{"compound": "AuCuF6", "space_group": "No. 148", "method": "r2SCAN meta-GGA", "largest atomic moment [μB]": 0.96, "magnetisation [T]": 0.00}
{"compound": "AlSc", "space_group": "No. 63", "method": "GGA-PBE", "largest atomic moment [μB]": 0.11, "magnetisation [T]": 0.06, "size of the spin polarisation at Fermi level [%]": 1, "lead of parallel spins over the best other order [meV per magnetic atom]": 2}
{"compound": "Gd2Hf4O11", "space_group": "C222", "method": "r2SCAN meta-GGA", "largest atomic moment [μB]": 6.84, "magnetisation [T]": 0.00, "lead of parallel spins over the best other order [meV per magnetic atom]": -2}
{"compound": "CrAgK2F6", "space_group": "No. 225", "method": "r2SCAN+U", "remark": "the magnetic order is undecided", "largest atomic moment [μB]": 2.41, "magnetisation [T]": 0.00, "lead of parallel spins over the best other order [meV per magnetic atom]": 0.0}
{"compound": "VAgF7", "space_group": "No. 11", "method": "r2SCAN+U", "largest atomic moment [μB]": 0.47, "magnetisation [T]": 0.00, "lead of parallel spins over the best other order [meV per magnetic atom]": -86}
{"compound": "rhombohedral FeF3", "space_group": "R-3c", "method": "r2SCANh", "largest atomic moment [μB]": 4.08, "magnetisation [T]": 0.00, "lead of parallel spins over the best other order [meV per magnetic atom]": -147, "experiment": "ordered moment = 4.45 μB (rhombohedral, for Fe, neutron diffraction), saturation magnetisation = 0.004 T (300 K, weak ferromagnetic moment)"}
{"compound": "Mn3FeC2", "space_group": "Pm", "method": "r2SCAN meta-GGA", "largest atomic moment [μB]": 2.55, "magnetisation [T]": 1.88, "size of the spin polarisation at Fermi level [%]": 23, "lead of parallel spins over the best other order [meV per magnetic atom]": 43}
{"compound": "CrMn2NaO6", "space_group": "No. 12", "method": "r2SCAN+rVV10", "remark": "the magnetic order is undecided", "largest atomic moment [μB]": 2.48, "magnetisation [T]": 0.31, "lead of parallel spins over the best other order [meV per magnetic atom]": -10}
{"compound": "Ag2NiCoO4", "space_group": "P2/m", "method": "r2SCAN meta-GGA", "largest atomic moment [μB]": 1.01, "magnetisation [T]": 0.13, "size of the spin polarisation at Fermi level [%]": 100, "lead of parallel spins over the best other order [meV per magnetic atom]": 12}
{"compound": "Ti6InPb", "space_group": "Fm-3m", "method": "r2SCAN meta-GGA", "largest atomic moment [μB]": 1.25, "magnetisation [T]": 0.71, "size of the spin polarisation at Fermi level [%]": 33, "lead of parallel spins over the best other order [meV per magnetic atom]": 33}
{"compound": "GaGd3S6", "space_group": "No. 14", "method": "GGA-PBE", "largest atomic moment [μB]": 6.89, "magnetisation [T]": 0.36, "lead of parallel spins over the best other order [meV per magnetic atom]": -4}
{"compound": "TaK2Br6", "space_group": "No. 139", "method": "r2SCAN+rVV10", "largest atomic moment [μB]": 0.59, "magnetisation [T]": 0.00, "lead of parallel spins over the best other order [meV per magnetic atom]": -8.5}